Calculated properties

α-cristobalite SiO2(101) with a single-silanol density of 4.9 nm⁻², band of the Si-Cl stretch of Cl bonded to Si (one mode per cell) at the reacting site after the step O-SiMe3* + SiH2Cl2 → O-SiH2Cl* + SiMe3Cl (earlier: SiMe3(NMe2) binds at O-H and loses NMe2 as HNMe2), 1.6 nm² cell by r2SCAN+rVV10 (remark: such values missed their lab check in r2SCAN+rVV10; the product may have lower forms) → harmonic frequency ω 525 1/cm, harmonic freq. (deuterated, H → D) 514 1/cm
hydroxylated monoclinic HfO2(-111), with 2.3 terminal OH and 2.3 bridging OH per nm², band of the O-H stretch of OH bonded to two Hf (one mode per cell) at the reacting site before the step O-MoF5* + H2O → O-MoF4(OH)* + HF (earlier: MoF6 binds at O-H and loses F as HF), 1.3 nm² cell by r2SCAN+rVV10 (remark: such values missed their lab check in r2SCAN+rVV10; other bonds also changed, which the equation doesn't show) → harmonic frequency ω 3830 1/cm, Morse-estimated fundamental ν01 3644 1/cm, harmonic freq. (deuterated, H → D) 2789 1/cm